{"compound": "Zr on Si's site near the interface of Hf0.5Zr0.5O2/SiO2 on Si(001)", "system": "a-Hf0.5Zr0.5O2 region, 0.6 Å from interface 3 (second interface of SiO2 with Hf0.5Zr0.5O2), 4-fold coordinated to O", "method": "HISS", "remark": "one site in one model; shallow levels aren't counted", "stable charge across the gap of Si [e]": 0.00}
{"compound": "Si dangling bond (backed by two O and one Si) with P in place of the Si near the interface of SiO2 on Si(001) (model 2)", "system": "0.9 Å into the a-SiO2 from interface 1", "method": "HISS", "remark": "one site in one model; shallow levels aren't counted", "stable charge across the gap of Si [e]": 0.00}
{"compound": "near-interface O vacancy complexed with 2 F atoms at Si4O5N2/Si(001)", "system": "0.6 Å on the silicon side of interface no. 2", "method": "r2SCAN", "remark": "one site in one model; shallow levels aren't counted", "stable charge across the gap of Si [e]": 0.00}
{"compound": "an N vacancy with added O near the interface of Si3N4 on Si(001)", "system": "0.3 Å into the amorphous Si3N4 from interface 1", "method": "HSE06", "remark": "one site in one model; shallow levels aren't counted; the defect moves or rebonds away from this site; includes a wider rearrangement of the stack; its depth differs with its charge", "stable charge across the gap of Si [e]": 1}
{"compound": "O-vacancy defect near the interface between Si2N2O and Si(001)", "system": "2.7 Å from interface 1 in a-Si2N2O, coordinated by 2 Si", "method": "TASK", "remark": "one site in one model; shallow levels aren't counted; the defect moves or rebonds away from this site", "stable charge across the gap of Si [e]": 0.00}
{"compound": "an O vacancy near the interface of ZrO2/SiO2 on Si(001)", "system": "2.3 Å into the amorphous SiO2 from interface 3, the second interface of SiO2 with ZrO2, at a site bonded to 2 Si", "method": "r2SCAN", "remark": "one site in one model; shallow levels aren't counted", "stable charge across the gap of Si [e]": 0.00}
{"compound": "near-interface O interstitial in Al2O3/Si(001)", "system": "0.6 Å into the Si from interface 2, the lower (001) face of Si against Al2O3, bonded to 2 Si at charge 0, bonded to 2 Al at charge -2", "method": "HSE06", "remark": "one site in one model; shallow levels aren't counted", "stable charge across the gap of Si [e]": 0.00}
{"compound": "a Si dangling bond (backed by two Si and one O) with added Br near the interface of HfO2 on Si(001)", "system": "0.5 Å into the Si from interface 1, the upper (001) face of Si against HfO2", "method": "HSE06", "remark": "one site in one model; shallow levels aren't counted; a lower structure may be missing; the passivant also bonds to other atoms", "stable charge across the gap of Si [e]": 0.00}